Computed values

- Ti2V2Ir in I4/mmm, (110) surface, 4.3 Å film: SevenNet-l3i5 (machine-learned potential) surface energy 1.77 J/m²
- SrPtPoO6 in P312, (11-20) surface, 8.1 Å film: r2SCAN+D3(BJ) surface energy 1.54 J/m²